Computed values

- ZrC (Fm-3m, cubic), Os diffusion by exchange with a vacancy, substitutional on the Zr site, paired with a Zr vacancy, chemical potentials limited by the elemental phases or spontaneous vacancy formation, competing compounds neglected: RPBE on r2SCAN geometries (remark: the same calculation in r2SCAN missed its lab check; a lower path may be missing; diffusion in real samples may be far faster) Zr-rich activation energy for diffusion via equilibrium vacancies 9.47 eV, C-rich activation energy for diffusion via equilibrium vacancies 8.59 eV
- cubic Y2O3 (Ia-3), Ca on Y's site, charge 0, spin 1/2, on the Y site with 6 O at a mean 2.28 Å, about C1 symmetry, nucleus: O with 4 Y at 2.22 to 2.37 Å, 2.99 Å from the atom with the most spin: r2SCAN on HSE06 geometries (remark: a lower, rearranged state exists) CQ(¹⁷O) 1.19 MHz, site spin magnetisation (Voronoi-cell integration) 0.058 electrons
- the reaction CH3CH2OH* → CH3CHOH* + H* on Mo(110) precovered with 8.9 Cl per nm², 1.12 nm² cell: rev-vdW-DF2 (remark: this method missed its lab check on clean surfaces' barriers; the layer rearranges into a higher form than its reference, and a lower one may exist; only an estimate, as no saddle converged) barrier height from the adsorbed reactant to the transition state 1.39 eV, TS energy vs. gas-phase reactant 1.14 eV
- c-BN, Ni_{B} center, spin magnetic moments of 3 and 2 μB in charge states 0 and -1, respectively: r²SCAN (remark: such values missed their lab check) emission FWHM at 0 K for electron capture in charge state 0 0.49 eV, luminescence band width at 0 K for capture of a hole by the defect with charge -1 0.48 eV
- reaction HfCp2Cl2* + H* → HfCpCl2* + CpH* on Si-terminated HfSi(210) (axes b < c < a): optB88-vdW//rev-vdW-DF2 (remark: this method puts whole depositions too far uphill) ΔE_rxn (species adsorbed separately) -0.07 eV
- HfO2/nitrided SiO2 on Si(001), O atom (bonded to 2 Si at 1.64 to 1.66 Å with an angle of 139°; 2.0 Å from the defect's centre; 0.1 Å into the Si from the Si/SiO2 interface at the channel's lower face) at a Si dangling bond (backed by two Si and one O) with added F (charge 0; 0.2 Å into the amorphous SiO2 from the Si/SiO2 interface at the channel's lower face) in a stack: HSE06 ΔSCF (remark: atoms' shifts narrowly missed their lab check; one small model of the interface) ΔEB(O 1s) relative to the same atom in the defect-free system 0.16 eV
- halite-structure MgO with 1 Al on the Mg sublattice and 1 N on the O sublattice, 16 formula units per cell, lowest-energy configuration found, zero stress, space group I4mm, pseudocubic axes with a ≤ b ≤ c: PBEsol on r2SCAN+rVV10 geometries (remark: not checked against measurements) mean Born dynamical charge of oxygen in the a direction -2.00 e, mean Born charge of oxygen in the b direction -2.01 e, average c-axis Born charge of oxygen -2.01 e, mean Born dynamical charge of nitrogen in the a direction -2.41 e, mean Born charge of nitrogen in the b direction -2.08 e, average c-axis Born charge of nitrogen -2.08 e
- amorphous oxide with a metal composition of In:Ga:Zn = 2:1:2, O atom (bonded to 3 In at 2.10 to 2.15 Å), defect-free, melt-quenched sample 6: r²SCAN (remark: such values missed their lab check; a learned potential made the glass) ¹⁷O C_Q 2.95 MHz, EFG asymmetry parameter η 0.19
- aqueous species Ag(C2H3O2)(OH)⁻, linear, singlet, ligand bound by 1 carboxyl O; ligand, in any protonation state: acetate: B3LYP-D4/C-PCM with no outer waters distance from the Ag center to the coordinated carboxyl oxygen 2.124 Å, Ag–O(hydroxo) bond length 2.081 Å
- monoclinic ZrO2 (P21/c), In on Zr's site, charge +1, spin 1, about C1 symmetry, nucleus: O with 3 Zr at 2.04 to 2.22 Å, 2.84 Å from the atom with the most spin: HSE (remark: a lower, rearranged state exists) a_iso(¹⁷O) -2.87 MHz, ¹⁷O anisotropic HFCC A_aniso (A∥ = A_iso + 2A_aniso) -2.92 MHz, CQ(¹⁷O) -1.22 MHz, EFG asymmetry parameter η 0.86, site spin magnetisation (Voronoi-cell integration) 0.032 electrons, Ns↑ − Ns↓ in the atom's PAW sphere 0.001 electrons
- the reaction Mo(NH3)(PF3)5* → Mo(NH2)(PF3)5* + H* on Mo/N-terminated β-Mo2N(001): harmonic transition-state theory on rev-vdW-DF2 (remark: this method missed its lab check on barriers) log10 of the forward rate coefficient in s⁻¹ at 200 °C 7.6, log10 of the forward rate coefficient in s⁻¹ at 300 °C 8.5, log10 of the forward rate coefficient in s⁻¹ at 400 °C 9.1, log10 of the site-normalized backward rate constant in s⁻¹ at unit coverages, 300 °C -0.5
- bulk NiO (Fm-3m), etch reaction NiO(s) + 2 Htfac(g) → Ni(tfac)2(g) + H2O(g) (tfac = trifluoroacetylacetonate): rev-vdW-DF2//r2SCAN+rVV10 (remark: only r2SCAN+rVV10 has a lab check's verdict; another spin state is close in energy) overall energy of reaction per atom etched -0.42 eV
- rutile TiO2, Va_{Ti} center, spin magnetic moments of 1 and 0 μB in charge states -3 and -4, respectively: r²SCAN (remark: one charge is never the lowest (negative U); one charge would lose its carrier to a band; depends on the cell's size; from an extrapolated curve; such barriers missed their lab check, and real ones can be far lower) non-radiative electron-capture barrier by Marcus theory, starting from charge state -3 0.56 eV
- β-phase Si3N4 (0001) surface with areal densities of 6.0 NH2/nm² and 6.0 NH/nm², band of the rock of CH3 bonded to N (the lower in wavenumber of 2 such; one mode per cell) at the reacting site after the step N-Hf(NH2)(NEtMe)2* + NH3 → N-Hf(NH2)2(NEtMe)* + HNEtMe (earlier: Hf(NEtMe)4 binds at N-H and loses NEtMe as HNEtMe, then NH3 replaces the grafted group's NEtMe with NH2, releasing HNEtMe), supercell cross-section 1.5 nm²: GGA-PBEsol (remark: such values missed their lab check in r2SCAN+rVV10; the product may have lower forms) ν̃_harm 1063 cm^-1
- polar orthorhombic (Pca21) ZrO2 with La on 6.25% of the cation sites and Cl on 3.12% of the anion sites, fully relaxed, single Zr30La2O62Cl2 SQS: r2SCAN+rVV10 (remark: not checked against measurements) ⟨ε∞⟩ 5.08
- amorphous Ga-Zn oxide (Ga:Zn = 2:1), Ga atom (bonded to 4 O; 3.39 Å from the defect) at an O vacancy (charge +2; the missing O was bonded to 2 Ga and 1 Zn; nearest metals Ga at 2.0 Å, Ga at 2.3 Å, Zn at 2.5 Å, Ga at 3.1 Å and Ga at 3.4 Å): LAK on r2SCAN geometries (remark: such values missed their lab check; a learned potential made the glass; includes a lasting rearrangement of the glass) ⁷¹Ga quadrupolar coupling constant C_Q -16.7 MHz